First-principles data

TaRu2 in Cmmm by PET-OMat-S (machine-learned potential) -> formation enthalpy -0.24 eV per atom
LiBS2 in I-42d by DFT-PBEsol -> volume per atom 14.5 Å³/atom
TiCr5 in No. 12 by PET-OMat-S (machine-learned potential) (remark: without LO-TO splitting) -> highest Γ-point phonon frequency 346 cm-1
Cs4AgI3 in No. 65 by vdW-DF3-opt1 -> volume per atom 53.8 Å³/atom